Computed values

rhombohedral Y5Sc3As7P (R3m) / PET-OMAD-S (machine-learned potential) / transverse speed of sound in a polycrystal: 3.125 km/s / elastic Debye temperature: 367.8 K
Li6Ac2As3P (Cm) / PET-OMat-S (machine-learned potential) / transverse speed of sound in a polycrystal: 2.638 km/s / elastic Debye temperature: 318.5 K
rhombohedral CaLa2Ag2Al7 (R3m) / PET-OMAD-S (machine-learned potential) / transverse speed of sound in a polycrystal: 2.704 km/s / elastic Debye temperature: 328.6 K
MnRuBi2P2 (Pm) / MACE-MPA-0 (machine-learned potential) / transverse speed of sound in a polycrystal: 1.892 km/s / elastic Debye temperature: 229.3 K
Ti3Si2Ge4 (C2) / PET-MAD-S 1.6 (machine-learned potential) / transverse speed of sound in a polycrystal: 3.704 km/s / elastic Debye temperature: 492.6 K
triclinic In6TeSe3S4 (P1) / PET-OMat-S (machine-learned potential) / transverse speed of sound in a polycrystal: 2.021 km/s / elastic Debye temperature: 226.9 K
monoclinic Al6PAs2Sb3 (Cm) / MACE-MPA-0 (machine-learned potential) / transverse speed of sound in a polycrystal: 2.794 km/s / elastic Debye temperature: 314.7 K
orthorhombic Fr2Cs2CuBr3 (Cmmm) / PET-MAD-S 1.6 (machine-learned potential) / transverse speed of sound in a polycrystal: 1.097 km/s / elastic Debye temperature: 99.63 K
SnGe8C (Cm) / MACE-MPA-0 (machine-learned potential) / transverse speed of sound in a polycrystal: 2.414 km/s / elastic Debye temperature: 287.0 K
monoclinic Sr4SiGe3F4 (Pm) / PET-MAD-S 1.6+D3(BJ) (machine-learned potential) / transverse speed of sound in a polycrystal: 2.837 km/s / elastic Debye temperature: 343.8 K
monoclinic LuAlTa2O8 (P2) / GGA-PBEsol / transverse speed of sound in a polycrystal: 2.800 km/s / elastic Debye temperature: 417.8 K
monoclinic In6GaP3Sb4 (Cm) / PET-MAD-S 1.6+D3(BJ) (machine-learned potential) / transverse speed of sound in a polycrystal: 2.153 km/s / elastic Debye temperature: 232.2 K
orthorhombic Ti6Mo2AlCo3 (Cmmm) / PET-OMat-S (machine-learned potential) / transverse speed of sound in a polycrystal: 2.893 km/s / elastic Debye temperature: 396.0 K
Mg4Si3GeP2As6 (P1) / PET-OMAD-S (machine-learned potential) / transverse speed of sound in a polycrystal: 2.695 km/s / elastic Debye temperature: 316.2 K
orthorhombic Ag6ZrSnSe8 (Amm2) / PET-OMat-S (machine-learned potential) / transverse speed of sound in a polycrystal: 1.183 km/s / elastic Debye temperature: 131.9 K
Hf6Co4SiGe5 (Cm) / SevenNet-0 (machine-learned potential) / transverse speed of sound in a polycrystal: 1.920 km/s / elastic Debye temperature: 256.7 K
monoclinic Cd2Sn2BiSb3 (C2) / PET-MAD-S 1.6 (machine-learned potential) / transverse speed of sound in a polycrystal: 1.724 km/s / elastic Debye temperature: 174.3 K
monoclinic Mg2Hg6SeSTe6 (Pm) / MACE-MPA-0 (machine-learned potential) / transverse speed of sound in a polycrystal: 1.484 km/s / elastic Debye temperature: 152.6 K
monoclinic Cd3Zn3Te3SSe2 (Cm) / Stillinger-Weber (force field) / transverse speed of sound in a polycrystal: 2.204 km/s / elastic Debye temperature: 243.1 K
Ti8V4PdAu3 (Cm) / PET-OMAD-S (machine-learned potential) / transverse speed of sound in a polycrystal: 2.959 km/s / elastic Debye temperature: 397.4 K
orthorhombic MgNiPd3Ag4 (Imm2) / EAM (force field) / transverse speed of sound in a polycrystal: 1.905 km/s / elastic Debye temperature: 252.6 K
monoclinic In2TaNbO8 (P2) / MACE-MPA-0 (machine-learned potential) / transverse speed of sound in a polycrystal: 3.014 km/s / elastic Debye temperature: 432.4 K
tetragonal LaSc3Co4Ge2Si2 (I4mm) / MACE-MPA-0 (machine-learned potential) (remark: doubtful: it relaxed to a cell whose proportions differ from the given one's by over 8%) / transverse speed of sound in a polycrystal: 2.750 km/s / elastic Debye temperature: 354.0 K
tetragonal BeCuAgCl4 (I-4) / GFN1-xTB (tight binding) / transverse speed of sound in a polycrystal: 1.429 km/s / elastic Debye temperature: 167.2 K